{"compound": "monoclinic Al1 Ga4 In1 Sb6", "space_group": "P2", "system": "neutral Sb monovacancy (next to 4 Ga), 24-atom cell", "method": "r²SCAN", "remark": "doubtful", "M_tot per cell [μB]": 0.250, "largest local spin magnetic moment μ_spin [μB]": 0.023}
{"compound": "L12 TiPt3", "system": "Sc incorporated on the Ti sublattice, 1 in 8", "method": "r²SCAN", "remark": "doubtful", "ΔE_sub [eV]": -1.3}
{"compound": "SrFe2PAs", "space_group": "I4mm", "system": "neutral Sr vacancy, 25-atom cell", "method": "GGA-PBEsol", "D(E) averaged from about 0.4 eV below to about 0.4 eV above EF [states/eV per atom]": 0.760}
{"compound": "cubic Ir1 Mg1 Sc1 Zr1(110)", "space_group": "F-43m", "system": "18.8 Å film", "method": "SevenNet-l3i5+D3(BJ) (machine-learned potential)", "remark": "doubtful: the cells may differ in a second way, such as a distortion that only some of them made, so their differences needn't come from the stated change", "specific surface energy [J/m2]": 0.9}
{"compound": "trigonal Al1 As4 Ga5 Sb2", "space_group": "P3m1", "system": "Bi incorporated on the Sb sublattice (next to 4 Ga), 1 in 8", "method": "HSE", "remark": "doubtful: it includes the strain energy of another functional's geometry", "ΔE_sub [eV]": 0.7}
{"compound": "tetragonal As1 Ba1 Ge1 Pd2", "space_group": "I4/mmm", "method": "r²SCAN", "remark": "doubtful", "D(E) averaged from about 0.2 eV below to about 0.2 eV above EF [states/eV per atom]": 0.352}
{"compound": "cubic Cr1 Fe2 V1", "space_group": "F-43m", "method": "r²SCAN", "remark": "doubtful", "formation enthalpy [eV per atom]": 0.1}
{"compound": "Ta5WRu4", "space_group": "P4/mmm", "system": "(110) surface, 4.5 Å film", "method": "GGA-PBEsol", "specific surface energy [J/m2]": 2.5}
{"compound": "tetragonal Cs1 Gd1 Te4(100)", "space_group": "P4/nbm", "system": "10.2 Å film", "method": "GGA-PBEsol", "E_vac − E_VBM [eV]": 4.4}
{"compound": "rhombohedral Cu1 Hf1 N1 S1", "space_group": "R-3m", "method": "r2SCAN+D3(BJ)-ATM", "atomic volume [A^3/atom]": 14}
{"compound": "tetragonal Co2 Cr2 Nb3 V1", "space_group": "I4mm", "method": "LDA", "remark": "doubtful: it includes the strain energy of another functional's geometry", "formation enthalpy [eV per atom]": 0.0}
{"compound": "Mg2Rh2Al", "space_group": "P4/mbm", "method": "HSE03", "D(E) averaged from about 0.4 eV below to about 0.4 eV above EF [states/eV per atom]": 0.217}
{"compound": "Cs3Ag2Cl3Br2", "space_group": "I4/mmm", "system": "(100) surface, 5.1 Å film", "method": "HISS", "electron affinity [eV]": 2.0}
{"compound": "hexagonal Au1 Sn1 Sr1", "space_group": "P-6m2", "method": "r2SCAN+SOC", "D(E) averaged from about 0.4 eV below to about 0.4 eV above EF [states/eV per atom]": 0.333}
{"compound": "monoclinic Ga4 O8 Si1(001)", "space_group": "C2/m", "system": "22.6 Å film", "method": "BEEF-vdW", "electron affinity [eV]": 5.6}
{"compound": "SrHI", "system": "S substituting for I in a sheet, 1 in 8", "method": "LDA", "calculated max. energy gap near EF [eV]": 3.250, "calculated electronic gap between occupied and empty levels [eV]": 0.367}
{"compound": "orthorhombic Mg1 Sn1 Zn1", "space_group": "Cmc21", "system": "In incorporated on the Zn sublattice, 1 in 8", "method": "LDA", "D(E) averaged from about 0.4 eV below to about 0.4 eV above EF [states/eV per atom]": 0.304}
{"compound": "trigonal Ca1 O6 Te1 Zr1", "space_group": "P312", "system": "S incorporated on the O sublattice, 1 in 18", "method": "r²SCAN", "ΔE_sub [eV]": 3.0}
{"compound": "RhAg8", "space_group": "I4/mmm", "method": "LDA (VWN)", "D(E) averaged from about 0.2 eV below to about 0.2 eV above EF [states/eV per atom]": 0.406}
{"compound": "orthorhombic Ag3 Sr5", "space_group": "Fmmm", "system": "neutral Ag interstitial, 32-atom cell, Sr-rich", "method": "AM05", "remark": "doubtful: it includes the strain energy of another functional's geometry", "defect formation enthalpy ΔHf [eV]": 1.2}
{"compound": "orthorhombic As5 P1", "space_group": "Aem2", "system": "free-standing 2D crystal, 2 layers", "method": "PET-MAD-S 1.6+D3(BJ) (machine-learned potential)", "energy of cleavage [J/m2]": 0.5}
{"compound": "L12 NbRh3", "system": "Cu incorporated on the Rh sublattice, 8.33% Cu", "method": "HISS", "D(E) averaged from about 0.4 eV below to about 0.4 eV above EF [states/eV per atom]": 0.425}
{"compound": "BaRh2Zn2", "space_group": "I4/mmm", "system": "(100) surface, 6.7 Å film", "method": "HSE", "D(E) averaged from about 0.2 eV below to about 0.2 eV above EF [states/eV per atom]": 0.343}
{"compound": "rhombohedral Cl6 Mn1 Sn1 Tl2(11-20)", "space_group": "R-3", "system": "11.1 Å film", "method": "r²SCAN", "remark": "not the ground state", "E_vac − E_VBM [eV]": 5.7}
{"compound": "Ta5GaSi2", "space_group": "Fmmm", "system": "Zn substituting for Ga, 1 in 4", "method": "HSE", "remark": "doubtful: it includes the strain energy of another functional's geometry", "ΔE_sub [eV]": 1.0}
{"compound": "hexagonal Bi1 Cu1 Ge1 Y2", "space_group": "P63/mmc", "system": "Ta incorporated on the Y sublattice, 1 in 12", "method": "HSE", "D(E) averaged from about 0.4 eV below to about 0.4 eV above EF [states/eV per atom]": 0.259}
{"compound": "monoclinic Ca1 Pd1 Pt8 Sr2", "space_group": "C2/m", "system": "neutral Sr interstitial, 36-atom cell, from the pure elements", "method": "HSE", "remark": "doubtful: it includes the strain energy of another functional's geometry", "defect formation enthalpy ΔHf [eV]": 1.6}
{"compound": "tetragonal Hf4 N5 Ti1(001)", "space_group": "I4/m", "system": "6.7 Å film", "method": "r2SCAN+SOC", "D(E) averaged from about 0.2 eV below to about 0.2 eV above EF [states/eV per atom]": 0.321}
{"compound": "NiZnAs", "space_group": "F-43m", "system": "neutral As vacancy, 24-atom cell", "method": "mBEEF", "D(E) averaged from about 0.4 eV below to about 0.4 eV above EF [states/eV per atom]": 0.425}
{"compound": "Pb3SnS4", "space_group": "Amm2", "system": "Br substituting for S (next to 3 Pb and 2 Sn), 1 in 12", "method": "LDA", "remark": "doubtful: it includes the strain energy of another functional's geometry", "ΔE_sub [eV]": -0.1}
{"compound": "Rh7Ni", "space_group": "Fm-3m", "system": "Zn substituting for Ni, 1 in 4", "method": "HSEsol", "D(E) averaged from about 0.4 eV below to about 0.4 eV above EF [states/eV per atom]": 0.749, "degree of spin polarisation around EF [%]": -10.65, "M_tot per cell [μB]": 9.314, "largest local spin magnetic moment μ_spin [μB]": 1.337}
{"compound": "tetragonal Al1 Ga5 Sn1", "space_group": "P4/mmm", "system": "In incorporated on the Sn sublattice, 1 in 4", "method": "r²SCAN", "unit cell dimension a [Å]": 4.040, "unit-cell edge length c [Å]": 8.403, "average distance from the impurity site to the 8 nearest atoms [Å]": 2.965, "volume change per atom [%]": -0.350}